Simulation summary

SnBi3 (#25) | DFT-PBEsol | density of states N(E) averaged over approximately EF ± 0.2 eV 0.609 states/eV per atom | G_Hill 8.15 GPa | E_VRH 23.04 GPa | Poisson's ratio (Voigt–Reuss–Hill average) 0.414 | polycrystalline longitudinal sound velocity 2.382 km s⁻¹ | polycrystalline transverse sound velocity 0.914 km s⁻¹
LiPbBi (#129) | DFT-PBEsol | calculated energy gap 0.00 eV
Li3SbS4 (#215), +1% (001) biaxial strain, out-of-plane dimension fixed | DFT-r2SCAN | ⟨dNN⟩ 2.394 Å | shortest bond length from Sb to its first coordination sphere 2.358 Å | distance from Sb to its farthest first-shell neighbor 2.358 Å
TiFeCoIn (#216) | DFT-r2SCAN | E_f -0.06 eV/atom